Computed values

the gas-phase addition MoO2F2 + SiH4 → Mo(SiH3O)(OH)F2 / ωB97M-V//ωB97X-D3(BJ) / singlet-path transmission coefficient κ (Eckart tunneling, highest TS, 100 °C): 4.1 / singlet-path transmission coefficient κ (Eckart tunneling, highest TS, 200 °C): 2.2 / singlet-path transmission coefficient κ (Eckart tunneling, highest TS, 300 °C): 1.7 / singlet-path transmission coefficient κ (Eckart tunneling, highest TS, 400 °C): 1.4
gas-phase protolysis Ir(acac)(CO)2 + HI → IrI(CO)2 + Hacac, Hacac: acetylacetone (enol), acac: acetylacetonate / ωB97M-V//ωB97X-D3(BJ) / ratio of the Eckart tunneling-corrected to the uncorrected rate constant for the highest TS at 100 °C: 1 / ratio of the Eckart tunneling-corrected to the uncorrected rate constant for the highest TS at 200 °C: 1 / ratio of the Eckart tunneling-corrected to the uncorrected rate constant for the highest TS at 300 °C: 1 / ratio of the Eckart tunneling-corrected to the uncorrected rate constant for the highest TS at 400 °C: 1
the gas-phase reaction MoOF4 + SiH(OSiH3)3 → MoH(O)F3 + SiF(OSiH3)3, second reactant: a molecular model of a hydride; surface modeled: silica / ωB97M-V//ωB97X-D3(BJ) (ωB97X-V for some structures) / ratio of the Eckart tunneling-corrected to the uncorrected rate constant for the highest TS at 100 °C: 1 / ratio of the Eckart tunneling-corrected to the uncorrected rate constant for the highest TS at 200 °C: 1 / ratio of the Eckart tunneling-corrected to the uncorrected rate constant for the highest TS at 300 °C: 1 / ratio of the Eckart tunneling-corrected to the uncorrected rate constant for the highest TS at 400 °C: 1
gas-phase reaction Si(CH3)3(NHSi(CH3)3) + SiH3OH → Si(CH3)3(OSiH3) + Si(CH3)3(NH2), second reactant: a molecular model of a lone silanol, in its smallest model; surface modeled: silica / ωB97M-V//ωB97X-D3(BJ) / ratio of the Eckart tunneling-corrected to the uncorrected rate constant for the highest TS at 100 °C: 1 / ratio of the Eckart tunneling-corrected to the uncorrected rate constant for the highest TS at 200 °C: 1 / ratio of the Eckart tunneling-corrected to the uncorrected rate constant for the highest TS at 300 °C: 1 / ratio of the Eckart tunneling-corrected to the uncorrected rate constant for the highest TS at 400 °C: 1
gas-phase ligand exchange between MoOF$_{4}$ and AlH(CH$_{3}$)$_{2}$ to form MoH(O)F$_{3}$ and Al(CH$_{3}$)$_{2}$F / ωB97M-V//ωB97X-D3(BJ) (ωB97X-V for some structures) / ratio of the Eckart tunneling-corrected to the uncorrected rate constant for the highest TS at 100 °C: 1 / ratio of the Eckart tunneling-corrected to the uncorrected rate constant for the highest TS at 200 °C: 1 / ratio of the Eckart tunneling-corrected to the uncorrected rate constant for the highest TS at 300 °C: 1 / ratio of the Eckart tunneling-corrected to the uncorrected rate constant for the highest TS at 400 °C: 1
gas-phase reaction WF6 + cyclo[OSiH2OSiH2OSiH2OSiH2] → W(OSiH2OSiH2OSiH2OSiH2F)F5, second reactant: a molecular model of a siloxane ring of four Si; surface modeled: silica / ωB97M-V//ωB97X-D3(BJ) / ratio of the Eckart tunneling-corrected to the uncorrected rate constant for the highest TS at 100 °C: 1 / ratio of the Eckart tunneling-corrected to the uncorrected rate constant for the highest TS at 200 °C: 1 / ratio of the Eckart tunneling-corrected to the uncorrected rate constant for the highest TS at 300 °C: 1 / ratio of the Eckart tunneling-corrected to the uncorrected rate constant for the highest TS at 400 °C: 1
the gas-phase ligand exchange MoO2Cl2 + SiH3N(CH3)2 → MoO2(N(CH3)2)Cl + SiH3Cl / ωB97M-V//ωB97X-D3(BJ) / ratio of the Eckart tunneling-corrected to the uncorrected rate constant for the highest TS at 100 °C: 1 / ratio of the Eckart tunneling-corrected to the uncorrected rate constant for the highest TS at 200 °C: 1 / ratio of the Eckart tunneling-corrected to the uncorrected rate constant for the highest TS at 300 °C: 1 / ratio of the Eckart tunneling-corrected to the uncorrected rate constant for the highest TS at 400 °C: 1
TiI4 + Si2Cl6 → Ti(SiCl3)I3 + SiCl3I (silylation, gas phase) / ωB97M-V//ωB97X-D3(BJ) / ratio of the Eckart tunneling-corrected to the uncorrected rate constant for the highest TS at 100 °C: 1 / ratio of the Eckart tunneling-corrected to the uncorrected rate constant for the highest TS at 200 °C: 1 / ratio of the Eckart tunneling-corrected to the uncorrected rate constant for the highest TS at 300 °C: 1 / ratio of the Eckart tunneling-corrected to the uncorrected rate constant for the highest TS at 400 °C: 1
gas-phase ligand exchange between CrO$_{2}$Cl$_{2}$ and AlH$_{3}$ to form CrH(O)$_{2}$Cl and AlH$_{2}$Cl / ωB97M-V//ωB97X-D3(BJ) / ratio of the Eckart tunneling-corrected to the uncorrected rate constant for the highest TS at 100 °C: 1 / ratio of the Eckart tunneling-corrected to the uncorrected rate constant for the highest TS at 200 °C: 1 / ratio of the Eckart tunneling-corrected to the uncorrected rate constant for the highest TS at 300 °C: 1 / ratio of the Eckart tunneling-corrected to the uncorrected rate constant for the highest TS at 400 °C: 1
GeCl$_{4}$ + SiH$_{2}$Cl$_{2}$ → GeCl$_{3}$SiHCl$_{2}$ + HCl (silylation, gas phase) / ωB97M-V//ωB97X-D3(BJ) / ratio of the Eckart tunneling-corrected to the uncorrected rate constant for the highest TS at 100 °C: 2.9 / ratio of the Eckart tunneling-corrected to the uncorrected rate constant for the highest TS at 200 °C: 1.8 / ratio of the Eckart tunneling-corrected to the uncorrected rate constant for the highest TS at 300 °C: 1.5 / ratio of the Eckart tunneling-corrected to the uncorrected rate constant for the highest TS at 400 °C: 1.3
gas-phase reaction Hf(CH3O)(MeCp)2(CH3) + B(OH)(OSiH3)2 → Hf(OB(OSiH3)2)(MeCp)2(CH3) + CH3OH, second reactant: a molecular model of boron's hydroxyl; surface modeled: silica / ωB97M-V//ωB97X-D3(BJ) / ratio of the Eckart tunneling-corrected to the uncorrected rate constant for the highest TS at 100 °C: 1 / ratio of the Eckart tunneling-corrected to the uncorrected rate constant for the highest TS at 200 °C: 1 / ratio of the Eckart tunneling-corrected to the uncorrected rate constant for the highest TS at 300 °C: 1 / ratio of the Eckart tunneling-corrected to the uncorrected rate constant for the highest TS at 400 °C: 1
the gas-phase reaction HfCl4 + SiH(OSiH3)3 → HfHCl3 + SiCl(OSiH3)3, second reactant: a molecular model of a hydride; surface modeled: silica / ωB97M-V//ωB97X-D3(BJ) (remark: another of the model's groups binds in the highest saddle, which may lie too low) / ratio of the Eckart tunneling-corrected to the uncorrected rate constant for the highest TS at 100 °C: 1 / ratio of the Eckart tunneling-corrected to the uncorrected rate constant for the highest TS at 200 °C: 1 / ratio of the Eckart tunneling-corrected to the uncorrected rate constant for the highest TS at 300 °C: 1 / ratio of the Eckart tunneling-corrected to the uncorrected rate constant for the highest TS at 400 °C: 1
gas-phase protolytic ligand exchange between TiBr$_{4}$ and HN(CH$_{3}$)$_{2}$ forming Ti(N(CH$_{3}$)$_{2}$)Br$_{3}$ and HBr / ωB97M-V//ωB97X-D3(BJ) / ratio of the Eckart tunneling-corrected to the uncorrected rate constant for the highest TS at 100 °C: 1.5 / ratio of the Eckart tunneling-corrected to the uncorrected rate constant for the highest TS at 200 °C: 1.3 / ratio of the Eckart tunneling-corrected to the uncorrected rate constant for the highest TS at 300 °C: 1.2 / ratio of the Eckart tunneling-corrected to the uncorrected rate constant for the highest TS at 400 °C: 1.1
gas-phase reaction Hf(CH3O)(MeCp)2(CH3) + SiH(NH2)3 → HfH(CH3O)(MeCp)2 + Si(CH3)(NH2)3, second reactant: a molecular model of a hydride on nitride; surface modeled: silicon nitride / ωB97M-V//ωB97X-D3(BJ) / ratio of the Eckart tunneling-corrected to the uncorrected rate constant for the highest TS at 100 °C: 1 / ratio of the Eckart tunneling-corrected to the uncorrected rate constant for the highest TS at 200 °C: 1 / ratio of the Eckart tunneling-corrected to the uncorrected rate constant for the highest TS at 300 °C: 1 / ratio of the Eckart tunneling-corrected to the uncorrected rate constant for the highest TS at 400 °C: 1
MoO$_{2}$I$_{2}$ + H$_{2}$O → MoO(OH)$_{2}$I$_{2}$ (addition, gas phase) / ωB97M-V//ωB97X-D3(BJ) / ratio of the Eckart tunneling-corrected to the uncorrected rate constant for the highest TS at 100 °C: 5.1 / ratio of the Eckart tunneling-corrected to the uncorrected rate constant for the highest TS at 200 °C: 2.5 / ratio of the Eckart tunneling-corrected to the uncorrected rate constant for the highest TS at 300 °C: 1.8 / ratio of the Eckart tunneling-corrected to the uncorrected rate constant for the highest TS at 400 °C: 1.6
gas-phase abstraction Ru(chd)(CO)3 + OH → Ru(cyclo[CH2CHCHCHCHCH])(CO)3 + H2O, chd: 1,3-cyclohexadiene / ωB97M-V//ωB97X-D3(BJ) / ratio of the Eckart tunneling-corrected to the uncorrected rate constant for the highest TS at 100 °C: 1 / ratio of the Eckart tunneling-corrected to the uncorrected rate constant for the highest TS at 200 °C: 1 / ratio of the Eckart tunneling-corrected to the uncorrected rate constant for the highest TS at 300 °C: 1 / ratio of the Eckart tunneling-corrected to the uncorrected rate constant for the highest TS at 400 °C: 1
gas-phase silylation MoH2Cp2 + SiH4 → MoH2(SiH3)Cp + CpH / ωB97M-V//ωB97X-D3(BJ) / singlet-path transmission coefficient κ (Eckart tunneling, highest TS, 100 °C): 1 / singlet-path transmission coefficient κ (Eckart tunneling, highest TS, 200 °C): 1 / singlet-path transmission coefficient κ (Eckart tunneling, highest TS, 300 °C): 1 / singlet-path transmission coefficient κ (Eckart tunneling, highest TS, 400 °C): 1
gas-phase ligand exchange between ZrCl$_{4}$ and Si$_{2}$H$_{6}$ to form ZrHCl$_{3}$ and SiH$_{3}$SiH$_{2}$Cl / ωB97M-V//ωB97X-D3(BJ) / ratio of the Eckart tunneling-corrected to the uncorrected rate constant for the highest TS at 100 °C: 1 / ratio of the Eckart tunneling-corrected to the uncorrected rate constant for the highest TS at 200 °C: 1 / ratio of the Eckart tunneling-corrected to the uncorrected rate constant for the highest TS at 300 °C: 1 / ratio of the Eckart tunneling-corrected to the uncorrected rate constant for the highest TS at 400 °C: 1
gas-phase abstraction reaction of AlF$_{3}$ with CH$_{3}$ to give AlF$_{2}$ and CH$_{3}$F / ωB97M-V//ωB97X-D3(BJ) / ratio of the Eckart tunneling-corrected to the uncorrected rate constant for the highest TS at 100 °C: 1.5 / ratio of the Eckart tunneling-corrected to the uncorrected rate constant for the highest TS at 200 °C: 1.3 / ratio of the Eckart tunneling-corrected to the uncorrected rate constant for the highest TS at 300 °C: 1.2 / ratio of the Eckart tunneling-corrected to the uncorrected rate constant for the highest TS at 400 °C: 1.1
gas-phase reaction MoO2Br2 + cyclo[NHSiH2NHSiH2] → MoO2(cyclo[NSiH2NHSiH2])Br + HBr, second reactant: a molecular model of a silazane ring of two Si; surface modeled: silicon nitride / ωB97M-V//ωB97X-D3(BJ) / ratio of the Eckart tunneling-corrected to the uncorrected rate constant for the highest TS at 100 °C: 1.4 / ratio of the Eckart tunneling-corrected to the uncorrected rate constant for the highest TS at 200 °C: 1.2 / ratio of the Eckart tunneling-corrected to the uncorrected rate constant for the highest TS at 300 °C: 1.2 / ratio of the Eckart tunneling-corrected to the uncorrected rate constant for the highest TS at 400 °C: 1.1
the gas-phase oxidative addition Pt(CH2CHCH2)2 + HI → PtH(CH2CHCH2)2I / ωB97M-V//ωB97X-D3(BJ) / ratio of the Eckart tunneling-corrected to the uncorrected rate constant for the highest TS at 100 °C: 1 / ratio of the Eckart tunneling-corrected to the uncorrected rate constant for the highest TS at 200 °C: 1 / ratio of the Eckart tunneling-corrected to the uncorrected rate constant for the highest TS at 300 °C: 1 / ratio of the Eckart tunneling-corrected to the uncorrected rate constant for the highest TS at 400 °C: 1
oxidative addition RhH(CO)$_{3}$(g) + H$_{2}$(g) → RhH$_{3}$(CO)$_{3}$(g) / ωB97M-V//ωB97X-D3(BJ) / ratio of the Eckart tunneling-corrected to the uncorrected rate constant for the highest TS at 100 °C: 1 / ratio of the Eckart tunneling-corrected to the uncorrected rate constant for the highest TS at 200 °C: 1 / ratio of the Eckart tunneling-corrected to the uncorrected rate constant for the highest TS at 300 °C: 1 / ratio of the Eckart tunneling-corrected to the uncorrected rate constant for the highest TS at 400 °C: 1
the gas-phase ligand exchange B(CH3)3 + Si2H6 → BH(CH3)2 + CH3SiH2SiH3 / ωB97M-V//ωB97X-D3(BJ) / ratio of the Eckart tunneling-corrected to the uncorrected rate constant for the highest TS at 100 °C: 1 / ratio of the Eckart tunneling-corrected to the uncorrected rate constant for the highest TS at 200 °C: 1 / ratio of the Eckart tunneling-corrected to the uncorrected rate constant for the highest TS at 300 °C: 1 / ratio of the Eckart tunneling-corrected to the uncorrected rate constant for the highest TS at 400 °C: 1
gas-phase abstraction reaction of SiH$_{2}$(CH$_{3}$)$_{2}$ with OH to give SiH(CH$_{3}$)$_{2}$ and H$_{2}$O / ωB97M-V//ωB97X-D3(BJ) / ratio of the Eckart tunneling-corrected to the uncorrected rate constant for the highest TS at 100 °C: 1 / ratio of the Eckart tunneling-corrected to the uncorrected rate constant for the highest TS at 200 °C: 1 / ratio of the Eckart tunneling-corrected to the uncorrected rate constant for the highest TS at 300 °C: 1 / ratio of the Eckart tunneling-corrected to the uncorrected rate constant for the highest TS at 400 °C: 1
RuO$_{4}$ + SiH$_{2}$Cl$_{2}$ → RuO$_{3}$(SiH$_{2}$ClO)Cl (addition, gas phase) / ωB97M-V//ωB97X-D3(BJ) / ratio of the Eckart tunneling-corrected to the uncorrected rate constant for the highest TS at 100 °C: 1 / ratio of the Eckart tunneling-corrected to the uncorrected rate constant for the highest TS at 200 °C: 1 / ratio of the Eckart tunneling-corrected to the uncorrected rate constant for the highest TS at 300 °C: 1 / ratio of the Eckart tunneling-corrected to the uncorrected rate constant for the highest TS at 400 °C: 1
gas-phase abstraction Ru(chd)(CO)3 + CH3 → Ru(cyclo[CH2CHCHCHCHCH])(CO)3 + CH4, chd: 1,3-cyclohexadiene / ωB97M-V//ωB97X-D3(BJ) / ratio of the Eckart tunneling-corrected to the uncorrected rate constant for the highest TS at 100 °C: 5.1 / ratio of the Eckart tunneling-corrected to the uncorrected rate constant for the highest TS at 200 °C: 2.6 / ratio of the Eckart tunneling-corrected to the uncorrected rate constant for the highest TS at 300 °C: 1.9 / ratio of the Eckart tunneling-corrected to the uncorrected rate constant for the highest TS at 400 °C: 1.6
the gas-phase reaction SiCl(CH3)3 + Si(NH2)3 → Si(CH3)3 + SiCl(NH2)3, second reactant: a molecular model of a K centre, which is a threefold Si with an unpaired electron; surface modeled: silicon nitride / ωB97M-V//ωB97X-D3(BJ) / ratio of the Eckart tunneling-corrected to the uncorrected rate constant for the highest TS at 100 °C: 1 / ratio of the Eckart tunneling-corrected to the uncorrected rate constant for the highest TS at 200 °C: 1 / ratio of the Eckart tunneling-corrected to the uncorrected rate constant for the highest TS at 300 °C: 1 / ratio of the Eckart tunneling-corrected to the uncorrected rate constant for the highest TS at 400 °C: 1
gas-phase ligand exchange between TiI4 and Al(C2H5)3 to form Ti(C2H5)I3 and Al(C2H5)2I / ωB97M-V//ωB97X-D3(BJ) / ratio of the Eckart tunneling-corrected to the uncorrected rate constant for the highest TS at 100 °C: 1 / ratio of the Eckart tunneling-corrected to the uncorrected rate constant for the highest TS at 200 °C: 1 / ratio of the Eckart tunneling-corrected to the uncorrected rate constant for the highest TS at 300 °C: 1 / ratio of the Eckart tunneling-corrected to the uncorrected rate constant for the highest TS at 400 °C: 1
gas-phase protolysis MoCp(CO)2(NO) + HI → MoI(CO)2(NO) + CpH / ωB97M-V//ωB97X-D3(BJ) / ratio of the Eckart tunneling-corrected to the uncorrected rate constant for the highest TS at 100 °C: 1.1 / ratio of the Eckart tunneling-corrected to the uncorrected rate constant for the highest TS at 200 °C: 1.1 / ratio of the Eckart tunneling-corrected to the uncorrected rate constant for the highest TS at 300 °C: 1 / ratio of the Eckart tunneling-corrected to the uncorrected rate constant for the highest TS at 400 °C: 1
MoCl$_{4}$ + SiH$_{2}$Cl$_{2}$ → Mo(SiHCl$_{2}$)Cl$_{3}$ + HCl (silylation, gas phase) / ωB97M-V//ωB97X-D3(BJ) (ωB97X-V for some structures) / ratio of the Eckart tunneling-corrected to the uncorrected rate constant for the highest TS at 100 °C: 1.7 / ratio of the Eckart tunneling-corrected to the uncorrected rate constant for the highest TS at 200 °C: 1.4 / ratio of the Eckart tunneling-corrected to the uncorrected rate constant for the highest TS at 300 °C: 1.2 / ratio of the Eckart tunneling-corrected to the uncorrected rate constant for the highest TS at 400 °C: 1.2
gas-phase ligand exchange between CrO$_{2}$Cl$_{2}$ and Al(CH$_{3}$)$_{3}$ to form CrO$_{2}$(CH$_{3}$)Cl and Al(CH$_{3}$)$_{2}$Cl / ωB97M-V//ωB97X-D3(BJ) / ratio of the Eckart tunneling-corrected to the uncorrected rate constant for the highest TS at 100 °C: 1 / ratio of the Eckart tunneling-corrected to the uncorrected rate constant for the highest TS at 200 °C: 1 / ratio of the Eckart tunneling-corrected to the uncorrected rate constant for the highest TS at 300 °C: 1 / ratio of the Eckart tunneling-corrected to the uncorrected rate constant for the highest TS at 400 °C: 1
gas-phase oxidative addition Rh(hfac)(CO) + NH3 → RhH(hfac)(NH2)(CO), hfac: hexafluoroacetylacetonate / ωB97M-V//ωB97X-D3(BJ) / ratio of the Eckart tunneling-corrected to the uncorrected rate constant for the highest TS at 100 °C: 1.4 / ratio of the Eckart tunneling-corrected to the uncorrected rate constant for the highest TS at 200 °C: 1.2 / ratio of the Eckart tunneling-corrected to the uncorrected rate constant for the highest TS at 300 °C: 1.2 / ratio of the Eckart tunneling-corrected to the uncorrected rate constant for the highest TS at 400 °C: 1.1